{"formula": "isolated Sn adatom at the A step of stepped Zn(0001) (square microfacet)", "xc": "PBEsol", "remark": "the same calculation in r2SCAN+rVV10 missed its lab check on barriers", "step-edge diffusion barrier (hopping along the step's foot) [eV]": 0.246, "energy barrier for an adatom at the upper step edge to hop down to the lower terrace [eV]": 0.570, "step-down diffusion barrier via atomic exchange, relative to the upper-edge site [eV]": 0.002}
{"formula": "single Nb adatom at a close-packed step of Al(100)", "xc": "RPBE", "remark": "the same calculation in r2SCAN+rVV10 missed its lab check on barriers; the adatom is metastable, as it's lower once it enters or rearranges the surface; it may sink or react before it hops; functionals disagree on its spin", "step-edge diffusion barrier (hopping along the step's foot) [eV]": 0.227, "energy barrier for an adatom at the upper step edge to hop down to the lower terrace [eV]": 1.672, "step-down diffusion barrier via atomic exchange, relative to the upper-edge site [eV]": 0.034}
{"formula": "single Pd adatom at a triangular-microfacet step edge (B step) on the (0001) face of Ru", "xc": "r2SCAN+rVV10", "remark": "this method missed its lab check on barriers; the slab's magnetism may be an artefact", "step-edge diffusion barrier (hopping along the step's foot) [eV]": 0.497, "ESB for a descending hop (descent transition state relative to terrace transition state) [eV]": 0.401}
{"formula": "a single Ag adatom at a B step (with a triangular microfacet) of Ti(0001)", "xc": "r2SCAN+rVV10", "remark": "this method missed its lab check on barriers", "step-edge diffusion barrier (hopping along the step's foot) [eV]": 0.335, "energy barrier for an adatom at the upper step edge to hop down to the lower terrace [eV]": 0.631, "step-down diffusion barrier via atomic exchange, relative to the upper-edge site [eV]": 0.388}